crystal, symmetry, case, method, calculated Eg (direct) [eV]
Zn3SeTe2, "P6_3mc, #186", "(10-10)-oriented surface, 10.9 Å film", HSE12, 2.535